α-cristobalite SiO$_{2}$(101) slab with 4.9 single Si–OH groups per square nanometer of surface, reaction O-H* + Ge(OMe)4 → O-Ge(OMe)3* + MeOH (first ligand exchange), 1.63 nm² cell by r2SCAN+rVV10 (remark: this method missed its lab check on barriers) → energy barrier relative to the adsorbed reactants 0.79 eV, E(TS) − E(separated reactants) -0.38 eV, E$_{a}$,rev (from adsorbed products) 0.98 eV